Within PBEsol, Ir1 Mo2 Ni1 (Pmmm) is found to have a volume of 14 Å³/atom.
Within rev-vdW-DF2, Ba2 In3 Mg1 (Cm) (remark: doubtful: the cell isn't fully relaxed) is found to have a volume of 33 Å³/atom.
Within PET-OMat-S (machine-learned potential), In3AlSb4 (I-42m) is found to have a volume of 35 Å³/atom.
Ge1 Si1 W1 (P4/mmm) was studied in vdW-DF2, where its volume equals 16 Å³/atom.
Within PET-OMAD-S (machine-learned potential), Bi1 In2 Pt4 Sb1 Ti4 (I-4) (uniaxial [110] strain of +1.5%) is found to have a volume of 20 Å³/atom.
Within r²SCAN, V2O (P-3m1) is found to have a volume of 10 Å³/atom.
Within r2SCAN+SOC, Si1 Sn1 Zr6 (Pm-3) is found to have a volume of 21 Å³/atom.
Within PBEsol, Ba1 Cd1 Ni2 (R-3m) is found to have a volume of 22 Å³/atom.